Calculated properties

- PtPd2Cu (Cmcm, #63), (110) surface plane, film thickness 10.8 Å: vdW-DF2 (remark: doubtful: it includes the strain energy of another functional's geometry) γ_surf 1.23 J/m2